| Formula | Space group | Functional | E_f [eV per atom] |
|---|---|---|---|
| CsRbAuF6 | Cm | PBEsol | -1.87 |